Formula, Space group, Case, Functional, Remark, Result
La5Pb3Sb, P63/mcm, "neutral V_{Pb}, 36-atom simulation cell", r²SCAN+SOC, -, DOS within ~0.4 eV of EF 0.823 states/eV per atom
MnRu2Ta3(110) surface, P4/mmm, film 8.6 angstroms in thickness, HSE06 hybrid DFT, doubtful: it includes the strain energy of another functional's geometry, surface energy 2.8 J/m2
C5OTi6, C2/m, "neutral V_{C} (site 3 of 3), 36-atom simulation cell", r2SCAN meta-GGA, -, DOS within ~0.4 eV of EF 0.263 states/eV per atom
Zn2Cr3AlSe8, R-3m, "neutral Zn-on-Cr antisite, 28-atom cell", SOGGA, "doubtful: the moment doesn't fit the electron count, so bands are partly filled on this k-mesh", net spin magnetization integrated over the cell 14.14 μB; largest local spin magnetic moment μ_spin 2.940 μB
Cu2NiPt, I4/mmm, "Zn_{Ni}, 1 of 8 replaced", r²SCAN+rVV10, doubtful: it includes the strain energy of another functional's geometry, substitutional energy -1.1 eV
MnSiSr, P4/nmm, -, HSE06 hybrid DFT, -, computed electronic band gap 0.0 eV
Ag2Cl4CuLi, I-42m, -, HSE06 hybrid DFT, -, ΔEf -0.9 eV per atom
Pd2Si2Y, -, "(100) thin film, ~8 Å thick, outermost Pd replaced by Au", r2SCAN meta-GGA, doubtful, DOS within ~0.2 eV of EF 0.451 states/eV per atom
PbSSnTe, P1, "Se_{Te} (next to 2 Pb and 4 Sn), 1 of 8 replaced", HSE06 hybrid DFT, "doubtful: the cells may differ in a second way, such as a distortion that only some of them made, so their differences needn't come from the stated change", substitutional energy -0.2 eV
Ag2BaSeSnTe3, P1, -, r2SCAN meta-GGA, -, electron effective mass m* 0.34 m_e
HgIrCl6, C2, "sheet, 2 layers", r²SCAN+D3(BJ), "doubtful: the average over energy may be far from the value at the Fermi level itself, and can even change the other way", DOS within ~0.2 eV of EF 0.609 states/eV per atom
CsK3Ag4F12, P422, -, LAK, doubtful: it includes the strain energy of another functional's geometry, ΔEf -2.2 eV per atom
wurtz-stannite Cu2S4SiZn, -, "Fe_{Cu}, 1 of 8 replaced", BEEF-vdW, -, net spin magnetization integrated over the cell 2.999 μB; largest local spin magnetic moment μ_spin 2.594 μB
B2W(11-20) surface, R-3m, film 11.7 angstroms in thickness, r²SCAN+SOC, -, DOS within ~0.2 eV of EF 0.200 states/eV per atom
AgCu2Ni, I4/mmm, -, DFT-LDA, -, DOS within ~0.4 eV of EF 0.654 states/eV per atom
Hf3Zn2(101) surface, P4/mmm, film 9.5 angstroms in thickness, r2SCAN meta-GGA, -, nearest-neighbor distance averaged over all atoms 2.829 angstrom; vertical distance between the film's topmost and bottommost nuclei 9.291 angstrom; smallest interatomic separation 2.760 angstrom
Be2GeP4Sn(100) surface, I-4, film 10.5 angstroms in thickness, r2SCAN meta-GGA, "doubtful: the cells may differ in a second way, such as a distortion that only some of them made, so their differences needn't come from the stated change", conduction band minimum below the vacuum level 4.2 eV
Ba2TlPCl2, P-6m2, -, PBE0@PBE, -, computed electronic band gap 2.0 eV
NbW2Mo4, Fmmm, -, DFT (PBEsol), -, DOS within ~0.2 eV of EF 0.476 states/eV per atom; arithmetic mean of the Voigt and Reuss shear moduli 122.8 GPa; VRH Young's modulus 320.9 GPa; Poisson's ratio (Hill) 0.307; longitudinal sound velocity vl (polycrystalline) 5.875 km/s; shear sound speed (polycrystalline) 3.102 km/s
As2B4PSb, R3m, -, DFT-LDA, doubtful: it includes the strain energy of another functional's geometry, ΔEf 0.0 eV per atom
C3Mo2W4, Cm, "neutral V_{C} (site 1 of 2), 27-atom simulation cell", HSE06 hybrid DFT, -, DOS within ~0.4 eV of EF 0.412 states/eV per atom
rutile GeO2, -, "Mo_{Ge}, 1 of 16 replaced", r²SCAN+D3(BJ), "doubtful: differences from other cells or methods may come from unequal k-meshes, smearings or other settings", largest local spin magnetic moment μ_spin 1.217 μB
AlHg2KS4(001) surface, I222, film 12.7 angstroms in thickness, r²SCAN+D3(BJ)-ATM, -, surface energy 0.3 J/m2
Bi2GaIn6(110) surface, C2/m, film 9.3 angstroms in thickness, r2SCAN meta-GGA, -, nearest-neighbor distance averaged over all atoms 2.963 angstrom; vertical distance between the film's topmost and bottommost nuclei 7.985 angstrom; smallest interatomic separation 2.856 angstrom